First-principles data

crystal; system; method; remark; ¹⁷O isotropic hfcc [MHz]; smallest-magnitude principal component of the oxygen-17 hyperfine interaction [MHz]; principal ¹⁷O HFCC (middle in magnitude) [MHz]; largest-magnitude principal value of the ¹⁷O hyperfine tensor [MHz]
amorphous mixed oxide of indium, gallium and zinc in the atomic proportions 1:4:1; "O atom (neighbours Zn at 1.85 Å (which has 4 O), Ga at 2.07 Å (4 O), In at 2.12 Å (5 O), In at 2.13 Å (6 O); 2.95 Å from the defect) at an O vacancy (charge +1; the missing O was bonded to 3 Ga; nearest metals Ga at 1.8 Å, Ga at 2.1 Å, Ga at 3.0 Å, Zn at 3.1 Å and Ga at 3.5 Å)"; DFT-r2SCAN; "not checked against measurements; a learned potential made the glass; this form is never the stable one in HSE06"; -66.9; -60.7; -60.8; -79.2
a-GaZnO (Ga:Zn = 1:1); "O atom (neighbours Ga at 1.92 Å (which has 4 O), Ga at 1.92 Å (4 O), Zn at 2.14 Å (4 O), Zn at 2.15 Å (5 O); 5.27 Å from the defect) at an O vacancy holding one H (charge 0; as H on metal; the missing O was bonded to 2 Ga and 1 Zn; nearest metals Ga at 1.9 Å, Ga at 2.0 Å, Zn at 3.4 Å, Ga at 3.7 Å and Ga at 3.7 Å)"; DFT-r2SCAN; "not checked against measurements; a learned potential made the glass; this form is never the stable one in HSE06"; -80.0; -72.3; -72.4; -95.4
amorphous Ga-Zn oxide (Ga:Zn = 5:1); "O atom (neighbours Ga at 1.83 Å (which has 4 O), Ga at 1.94 Å (4 O), Ga at 2.09 Å (5 O); 3.92 Å from the defect) at an O vacancy (charge +1; the missing O was bonded to 4 Ga; nearest metals Ga at 1.8 Å, Ga at 2.0 Å, Ga at 2.2 Å, Ga at 2.4 Å and Ga at 3.0 Å)"; LAK on r2SCAN geometries; "not checked against measurements; a learned potential made the glass; this form is never the stable one in HSE06"; -117; -107; -108; -137
amorphous mixed oxide of indium, gallium and zinc in the atomic proportions 3:1:1; "O atom (neighbours In at 2.14 Å (which has 4 O), In at 2.21 Å (3 O), In at 2.23 Å (5 O), In at 2.28 Å (6 O); 3.11 Å from the defect) at an O vacancy with one H 2.2 Å away (charge 0; as H on metal; the missing O was bonded to 2 In and 1 Ga; the metals nearest to the vacant site are In at 1.7 Å, Ga at 1.9 Å, In at 2.9 Å, Zn at 3.2 Å and In at 3.4 Å)"; LAK on r2SCAN geometries; "not checked against measurements; a learned potential made the glass; it may ionize in a larger cell; this form is never the stable one in HSE06"; -41.5; -36.9; -37.3; -50.4